First-principles data

| Formula | Symmetry | Theory | ⟨d⟩ from the Ga site to its 7 NNs [Å] |
|---|---|---|---|
| CoGaNb2S2 | Pm | DFT-PBE | 2.611 |